According to r2SCAN meta-GGA, interstitial F in bixbyite In2O3 (space group Ia-3) (in its lowest form at each charge) (remark: not checked against measurements) has a (0/-) defect level above the top of the valence band of 0.30 eV, a d(E_T − E_V)/dp, 0/-1 level of -8 meV/GPa and a rate of change with pressure of E_C − E_T for the (0/-1) level of 42 meV/GPa.
According to RPBE on rescaled rev-vdW-DF2 geometries, Ti in place of one Si atom in the top plane of the Si/Ti-terminated Ti5Si3(0001) surface (remark: the same calculation in rev-vdW-DF2 missed its lab check on pure metals) has a substitutional energy of Ti at the Si site (μ_Ti and μ_Si from the pure solids) of 2.62 eV and a segregation energy relative to the equivalent site 5.1 Å below the surface (negative if this site is favored) of -0.38 eV.
At the optB88-vdW//rev-vdW-DF2 level, the splitting of adsorbed SiHN(CH3)2 into adsorbed SiN(CH3)2 and one hydrogen adatom on the silicon-terminated (210) face of HfSi (axis lengths b < c < a) (remark: not checked against measurements) shows a reaction energy E_rxn, non-interacting separate adsorbates of 0.26 eV.
According to HSE06 ΔSCF on r²SCAN geometries, a Zn atom (neighbours O at 1.89, 1.94, 2.02 and 2.06 Å; nearest metal In at 3.06 Å) in low-density non-crystalline InGaZnO4 (mass density 5.53 g/cm³) (pristine structure from quench run 4) (remark: not checked against measurements; a learned potential made the glass) has a ΔBE(Zn 2p) relative to the Zn mean in the defect-free film of 0.06 eV.
According to rev-vdW-DF2, cyclo-CH(SiI)CHCHCHCH adsorbed on the Ni/Si-terminated NiSi(111) surface (remark: this method missed its lab check) has a formation energy with HI(g), SiH4(g), CH4(g) and H2(g) as reference species of 3.13 eV.
According to r²SCAN+rVV10, a C atom (bonded to 3 H and Si; C-Si 1.86 Å; one of 2 alike) of intact adsorbed SiMe3(OEt) on dried a-SiO2 with strained, exposed Si atoms and 1.4 free OH groups per nm² (surface coverage 0.69 nm⁻²) (remark: one small patch, and a learned potential made the glass; the surface is metastable, as it has a lower form) has a C–H bond length of 1.09 Å and a height relative to the topmost heavy atom of the surface before adsorption of 2.2 Å.
According to r²SCAN-D4/SMD//B3LYP-D4, the aqueous Si(OH)3-OSi(OH)3 + H2F3⁻ reaction (Si–O cleavage, SiO2 cluster model) (3 additional explicit water molecules, 1 M etchant, associative mechanism) (remark: this method missed its lab check) has a relative Gibbs energy of the pre-reactive complex (25 °C, separated reactants as zero) of -16.5 kJ/mol, a Gibbs free energy of the first transition state (Si-F bond formation) relative to the separated reactants at 25 °C of 24.4 kJ/mol, a Gibbs free energy change for forming the intermediate adduct from the separated reactants at 25 °C of 6.4 kJ/mol, a ΔG(separated reactants → TS2) for Si–O bond cleavage with transfer of hydrogen at 25 °C of 17.6 kJ/mol and a free energy of the product complex with respect to the isolated reactants at 25 °C of -29.1 kJ/mol.
According to r²SCAN+rVV10, AlN(0001) with every outermost Al singly capped (NH2:NH3 = 3:1), following NH2 → F ligand exchange at 1.0 nm⁻² (1.00 nm² supercell) (remark: the polar slab has an unscreened field) has an avg. Bader partial charge, added F on 1 Al of -0.90 e and a mean F-Al bond length for added F bonded to 1 Al of 1.721 Å.
At the PBEsol on HSE06 geometries level, a Ga-on-N antisite in α-GaN (charge 0, spin 1, about C3v symmetry, nucleus: Ga with 4 Ga at 2.22 to 2.31 Å, part of the defect and with the most spin) (remark: the isotropic part lacks core polarization) shows an A_iso(⁶⁹Ga) of -21.0 MHz and a b(⁶⁹Ga) (axial hf term, A∥ = a + 2b) of -63.2 MHz.
At the r²SCAN+rVV10//PBE0-D3(BJ) level, the gas-phase reaction SiCl3OCH(CH2N(CH3)2)(CH3) → CH3N(CH3)CH2C(CH3)O + SiHCl3 (remark: the same calculation in ωB97M-V missed its lab check on main-group barriers) shows an enthalpy barrier at 298 K for one step of 234.6 kJ/mol.
According to PBE0-D3(BJ)//ωB97X-D3(BJ), the gas-phase ligand exchange MoF6 + SiCl4 → MoClF5 + SiCl3F (remark: not checked against measurements) has an enthalpy of activation at 298 K (singlet pathway, from separated reactants) of 119.9 kJ/mol.
At the HSE06 hybrid DFT level, a substitutional C impurity at the Al site in ScAl7N8 (space group Cm) (alloy with ordered site occupancy, 2a crystallographic site with 4 adjacent nitrogen atoms, 1.91 Å away on average) shows a d_min(C–N), q = -3 of 1.30 Å and a magnitude of the C displacement from its lattice site for defect charge -3 of 1.50 Å.